Simulation summary

crystal, symmetry, system, method, result
cubic Fe5Al3, Im-3m, +2% biaxial strain in the (001) plane, HSE06, mean density of states in a window of roughly ±0.2 eV centred on E_F 0.305 states/eV per atom; spin polarisation of the electronic states near the Fermi level -25.70 %; maximum local spin moment 3.034 Bohr magnetons
Hf2SnSSe5, P3m1, -, rev-vdW-DF2, theoretical band gap 0.33 eV